{"compound": "rhombohedral Y₂In₂GaN₅", "space_group": "R-3m", "method": "GGA-PBEsol", "remark": "without LO-TO splitting", "ω_max(Γ) [1/cm]": 577}
{"compound": "tetragonal Ti₅Cr", "space_group": "P4/mmm", "method": "r²SCAN", "cell volume per atom [Å³ per atom]": 16.2}
{"compound": "orthorhombic dicalcium cuprate", "space_group": "Immm", "method": "PBEsol+DMFT", "maximum dynamically screened moment of a d shell in the paramagnetic state [Bohr magnetons]": 0.754, "maximum instantaneous local moment of a d shell [Bohr magnetons]": 0.907}
{"compound": "trigonal Rh₃P₃ICl₅", "space_group": "P31m", "method": "HSE06+D3(BJ)", "calculated band-gap energy [eV]": 2.39}
{"compound": "orthorhombic Ca₂PdO₄", "space_group": "Cmmm", "method": "GGA-PBEsol", "cell volume per atom [Å³ per atom]": 14.1}
{"compound": "tetragonal Nb₂Ni", "space_group": "I4/mcm", "system": "+0.8% biaxial strain in the (100) plane", "method": "HSE", "remark": "without LO-TO splitting", "ω_max(Γ) [1/cm]": 326}
{"compound": "monoclinic Sr₂HgO₂Br₂", "space_group": "C2/m", "method": "GGA-PBEsol", "remark": "doubtful: two programs disagree under PBEsol", "harmonic average of the effective mass of holes over crystal directions [m_0]": 1.572}
{"compound": "tetragonal palladium(II) selenide", "space_group": "P4₂/mmc", "method": "GGA-PBEsol", "unit-cell parameter a [Å]": 3.654, "lattice parameter c [Å]": 6.405, "D_calc [g/cm3]": 7.201, "mean nearest-neighbour (NN) spacing [Å]": 2.429, "d_min(Pd–first shell) [Å]": 2.429, "maximum first-shell bond length around palladium [Å]": 2.429, "lab value": "PdSe (P42/m): density 7.8 g/cm³"}
{"compound": "L12 Fe₃Ga", "space_group": "Pm-3m", "system": "+2% biaxial strain in the (001) plane", "method": "DFT-LDA", "total magnetic moment per atom [μ_B/atom]": 1.67}
{"compound": "CoGe2", "space_group": "Cmce", "system": "+1.5% biaxial strain in the (001) plane", "method": "r²SCAN", "density of states within about 0.4 eV of the Fermi energy [states/eV per atom]": 0.411, "ΔE vs. the undeformed cell [meV per atom]": 5.427, "average in-plane normal stress (+ tensile, − compressive) [GPa]": 3.962}
{"compound": "tetragonal VNi₂Si₂", "space_group": "I4/mmm", "method": "GGA-PBEsol", "remark": "without LO-TO splitting", "ω_max(Γ) [1/cm]": 589}
{"compound": "BaCaMg2Au4Sn2", "space_group": "C222", "method": "PBEsol+D3(BJ)", "remark": "doubtful: it includes the strain energy of another functional's geometry", "formation energy referenced to the I-4m2 phases of BaMgAu₂Sn and CaMgAu₂Sn [meV per atom]": 7.698}
{"compound": "orthorhombic GaAlNAs", "space_group": "Pmn2₁", "method": "GGA-PBEsol", "bulk modulus K [GPa]": 108}
{"compound": "rhombohedral BaRh₂Cu", "space_group": "R-3m", "method": "rev-vdW-DF2", "heat of formation [eV/atom]": -0.08}
{"compound": "CsNaIn2Si2", "space_group": "P4mm", "method": "PET-MAD-S 1.6 (machine-learned potential)", "lowest zone-center optical phonon frequency (negative if imaginary) [1/cm]": 56.89}
{"compound": "HP1-silicon disulfide", "space_group": "P2₁/c", "method": "DFT-LDA", "remark": "doubtful: it includes the strain energy of another functional's geometry", "heat of formation [eV/atom]": -0.73, "lab value": "SiS2 (Ibam): formation enthalpy -0.8658 eV/atom (298 K)"}